Calculated properties

With DD-r2SCAN, we obtain for a niobium dopant on a silicon site in beta-Si3N4 (No. 176) (net magnetization 2 μB (q = -1), 1 μB (q = -2)) a ΔQ in the one-dimensional configuration coordinate diagram (-1/-2) of 2.19 amu^½ Å and a maximum atomic displacement between charge states -1 and -2 of 0.17 Å.
Calculations on B1-phase GaN with Sc occupying 25% of cation sites (zero stress, one Ga36Sc12N48 special quasirandom structure (SQS)) with DFT (PBEsol) (remark: the same calculation in r2SCAN+rVV10 missed its lab check) yield an E − Ewz of 446.8 meV per formula unit.
With r2SCAN+rVV10, we obtain for α-quartz SiO2(0001) with 9.7 nm⁻² geminal silanols, after F substitution of 6.3 nm⁻² OH (1.44 nm² surface cell) a shift of the vacuum level from the unmodified surface, relative to the potential deep in the slab of 0.49 eV.
Calculations on Al(N(CH3)2)2(Cp)* → Al(N(CH3)2)2* + (Cp)* on the Al/Ir-terminated IrAl(110) surface with r2SCAN+rVV10//rev-vdW-DF2 (remark: this method puts whole depositions too far uphill) yield a reaction energy at infinite separation of the adsorbed species of -0.19 eV.
With LAK on r2SCAN geometries, we obtain for an O atom (bonded to 4 In; 2.96 Å from the defect) at an O vacancy holding two H (charge 0; as two H on metals; the missing O was bonded to 4 In and 1 Zn; nearest metals Zn at 1.7 Å, In at 2.4 Å, In at 2.6 Å, In at 2.7 Å and In at 2.7 Å) in indium zinc oxide (amorphous, 5 In per 1 Zn) (remark: such values missed their lab check; a learned potential made the glass) a ¹⁷O NMR quadrupolar coupling parameter C_Q of -1.85 MHz.
Calculations on the surface reaction Mo(OH)* + H* = Mo* + H2O* on the (111) facet of Mo with RPBE//rev-vdW-DF2 (remark: this method puts whole depositions too far uphill) yield a reaction energy at infinite separation of the adsorbed species of 1.31 eV.
Calculations on the gas-phase ion-pair formation e⁻ + MoMeCl2 → MoCl2⁻ + CH3⁺ + e⁻ with PBE0-D3(BJ)//ωB97X-D3(BJ) (remark: not checked against measurements) yield a 0 K thermochemical limit for the reaction of 10.07 eV.
With scalar-relativistic CCSD(T), we obtain for a free pair of neutral ruthenium and palladium atoms (lowest-energy state found, with respect to the isolated atoms) (remark: not checked against measurements) an interaction energy at a separation of 0.9 Å of 325.8 eV, an interaction energy at a separation of 1 Å of 196.2 eV, an interaction energy at a separation of 1.1 Å of 120.3 eV, an interaction energy at a separation of 1.2 Å of 74.47 eV, an interaction energy at a separation of 1.3 Å of 46.31 eV and an interaction energy at a separation of 1.4 Å of 28.44 eV.
With rev-vdW-DF2//r2SCAN+rVV10, we obtain for the reaction O-H* + RuCpEt(CO)2 → O-RuEt(CO)2* + CpH (RuCpEt(CO)2 = dicarbonyl(cyclopentadienyl)(ethyl)ruthenium) on OH-terminated amorphous TiO2 (4.1 OH nm⁻²) (1.46 nm² supercell) (remark: r2SCAN+rVV10 missed its lab check on barriers; a higher saddle may lie on the way; one patch of a glass that a learned potential made) an activation energy Ea referenced to the adsorbed state of 1.26 eV and an apparent activation energy relative to the separated reactants of 0.44 eV.
Calculations on an O atom (bonded to 1 In and 2 Ga; 2.38 Å from the defect) at an O vacancy (charge 0; the missing O was bonded to 2 Ga and 1 Zn; nearest metals Ga at 1.1 Å, Zn at 2.1 Å, Ga at 2.8 Å, Ga at 3.0 Å and Ga at 3.2 Å) in a-InGaZnO4 with DFT (r2SCAN) (remark: such values missed their lab check; a learned potential made the glass) yield a ¹⁷O NMR quadrupolar coupling parameter C_Q of 5.29 MHz and an asymmetry parameter of the nuclear quadrupole interaction of 0.67.
With RPBE ΔSCF on r2SCAN+rVV10 geometries, we obtain for an N atom (bonded to O, and to 3 Ru of the surface) of intact adsorbed NO on Ru(0001), with a full layer of H in fcc hollows (coverage 0.99 per nm²) (remark: a bond of the surface opens) a N 1s BE (vs. EF, one-point calibration to experiment) of 399.93 eV.
Calculations on a Ga atom (bonded to 4 O; 3.69 Å from the defect) (the higher in coupling of 2 such) at an O vacancy holding two H (charge +2; as one H on metal and a hydroxyl; the missing O was bonded to 4 Ga; nearest metals Ga at 1.8 Å, Ga at 2.1 Å, Ga at 2.2 Å, Ga at 2.4 Å and Ga at 3.3 Å) in a-Ga2O3 with LAK on r2SCAN geometries (remark: such values missed their lab check; a learned potential made the glass) yield a ⁷¹Ga NMR quadrupolar coupling parameter C_Q of -12.7 MHz.
With r2SCAN+rVV10, we obtain for benzotriazole adsorbed on bare Ir(111) (molecular adsorbate, areal density 0.98 nm⁻²) a min. d(C–Ir), adsorbate C to surface Ir of 2.14 Å, a min. d(N–Ir), adsorbate N to surface Ir of 2.15 Å, a largest change in C–C bond distance upon adsorption of 0.105 Å, a largest change in N–N bond distance upon adsorption of 0.085 Å and a largest C-N bond length change, adsorbed minus free molecule of 0.028 Å.
With r2SCAN on r2SCAN+rVV10 geometries, we obtain for a substrate-free HfO2 film 3 cation layers thick, cut parallel to the (111) plane of the cubic Fm-3m crystal (symmetry-restricted, without adsorbates) (remark: not checked against measurements; keeps its phase only while its symmetry is held) a surface formation energy (mean of both faces) of 1.1 J m-2, a ΔE vs. bulk monoclinic (P21/c) of 734.1 meV per cation and an absolute difference in E_vac between the top and bottom surfaces of 0.00 eV.
With RPBE//rev-vdW-DF2, we obtain for N2O adsorbed on the Cu (111) facet (remark: the same calculation in rev-vdW-DF2 missed its lab check) a chemisorption or physisorption energy (negative if bound) of 0.10 eV and an E_f [NH3(g)/H2O(g)/H2(g) reference] of 4.46 eV.
Calculations on the reaction Ti(CH3CH(CH3)O)(CH3C(CH3)O)* → Ti(CH3CH(CH3)O)* + CH3C(CH3)O* on Al-terminated γ-TiAl(110) with optB88-vdW//rev-vdW-DF2 (remark: the same calculation in rev-vdW-DF2 missed its lab check) yield a barrier height from the adsorbed reactant to the transition state of 1.55 eV.
Calculations on one NH3 molecule in amorphous SiOCN with 11% H (modelled as Si40O40N18C10H14) (at one cell's lowest site, centred 1.99 Å from the nearest atom of the undisturbed glass, closest contact N to H 1.87 Å) with r2SCAN on r2SCAN+rVV10 geometries (remark: not checked against measurements; the glass is a bond-switching model) yield a solution energy E_sol (gas-phase reference, negative = bound) of -0.51 eV.
Calculations on La3Ge3Cl2 (No. 12) (structure optimized with r2SCAN, axes chosen so that a > c > b) with r2SCAN with spin–orbit coupling + Boltzmann transport with a constant relaxation time (remark: the same calculation in r2SCAN missed its lab check on Hall coefficients for a constant mean free path; without dispersion, so weakly bound layers or chains may lie too far apart; the mean Hall coefficient's sign depends on the scattering that is assumed; so anisotropic that a polycrystal's value can lie far from the mean) yield an orientationally averaged weak-field ordinary Hall coefficient at 295 K of -4.75 ×10⁻¹⁰ m³/C.
With RPBE//r2SCAN+rVV10, we obtain for the etch step (*Si)2SiF2 → the surface without it + SiF2(g) (SiF2 leaving; once the site has reacted with 1 F2) on Si0.5Ge0.5(100)-2×1 with one F saturating the dangling bond of each dimer atom (attack on the 2.34 Å bond of Si, initial distances to F, F, Si and Si of 1.59, 1.59, 2.34 and 2.34 Å respectively, 1.22 nm² slab cell) (remark: r2SCAN+rVV10 missed its lab check on desorption; one random arrangement of the alloy) a ΔEr (final state: separated products) of 1.93 eV.
Calculations on gaseous Al(OEt) (name: ethoxoaluminium) with B2GP-PLYP-D3(BJ)//ωB97X-D3(BJ) (remark: not checked against measurements) yield a vertical ionisation energy (VIE) of 8.66 eV and an ionization energy (adiabatic) of 8.52 eV.
With DFT (r2SCAN), we obtain for interstitial oxygen (O_{i}) diffusion in 4H-SiC (path: the lowest for long-range travel within one plane, charge -2) (remark: unreliable, as a carrier is only weakly bound; not checked against measurements) a lowest eigenvalue of the saddle-point elastic dipole tensor relative to the orientation-averaged ground state (positive for lattice expansion) of -5.4 eV, a middle eigenvalue of ΔP = P_saddle − ⟨P_ground state⟩, with ⟨ ⟩ the average over orientations (positive for lattice expansion) of -0.3 eV and a maximum eigenvalue of the elastic dipole difference P_saddle − ⟨Pgs⟩, with ⟨ ⟩ the average over orientations (positive = expansive) of 13.7 eV.
With RPBE, we obtain for a gallium dangling bond back-bonded to three nitrogen atoms near the interface of SiO2 on polar Al0.25Ga0.75N faces (0.6 Å into the Al0.25Ga0.75N from interface 1, the metal face, (0001), of Al0.25Ga0.75N against SiO2, total charge 0, reaction: Ga• + HF → Ga-F + H) (remark: one path at one site in one model; the released atom ends up bonded, not free; an end point may not be fully relaxed; the path dips below its end; not checked against measurements) a formation energy of the final state from the neutral dangling bond and gas-phase HF of -1.00 eV.
Calculations on the aqueous cleavage of the Si-N bond of Si(NH2)2(OH)-N(SiH3)2 (a cluster model of silicon nitride) by OH⁻ (3 further explicit waters, etchant at 1 mol/L, an alternative to the lowest path found, associative path) with PBE0-D3(BJ)/SMD//B3LYP-D4 (remark: this method missed its lab check; ωB97M-V's Si-N barriers are far below those from measured etch rates) yield an activation free energy at 25 °C (largest rise from the reactants or any earlier minimum) of 64.7 kJ mol⁻¹.
With DFT (PBEsol), we obtain for Hf0.5Zr0.5O2 in the monoclinic P21/c phase (epitaxially strained to the (101) plane of the polar phase at -1% biaxial strain, in its own lowest-energy orientation, single Hf16Zr16O64 SQS) (remark: not checked against measurements; the monoclinic phase is strongly distorted) a shortest cell edge in the pseudocubic setting of 4.984 Å, an intermediate edge length of the pseudocubic cell of 5.172 Å and a longest edge of the pseudocubic cell of 5.481 Å.